Q: What does DFT (PBEsol) give for CdLi4MgO4 (space group C2/m)?
A: The average volume per atom is 11 A^3/atom.